DFT results

Compound  Case  Method  Remark  Cl 2p3/2 core-level binding energy (CLBE, from the surface's pre-adsorption vacuum level, aligned to one measured peak) [eV]
bare monoclinic HfO2(-111)  Cl atom (bonded to 2 Hf of the surface) of the adsorbed product of the step ZrCl4 → ZrCl3* + Cl*, coverage 0.76 per nm²  r2SCAN ΔSCF on r2SCAN+rVV10 geometries  its lab check passed, but had no case like this; the product may have lower forms  203.42
silanol-terminated SiO₂ (α-cristobalite, (101) face) with 4.9 single ≡Si–OH sites per nm²  Cl atom (in C2H7Cl2HfN2; bonded to Hf; accepting an H bond from O; one of 2 alike) of the adsorbed product of the step O-HfCl3* + Me2NNH2 → O-HfCl2(NHNMe2)* + HCl (earlier: HfCl4 binds at O-H and loses Cl as HCl), areal coverage of 0.61 per square nanometer  HSE06 ΔSCF on r2SCAN+rVV10 geometries  its lab check passed, but had no case like this; the product may have lower forms  204.60